Computed values

With r²SCAN, we obtain for Tb3Al (Pm-3m) an average volume of terbium atoms by Bader partitioning of 24.0 Å³ and an average volume of aluminum atoms by Bader partitioning of 35.7 Å³.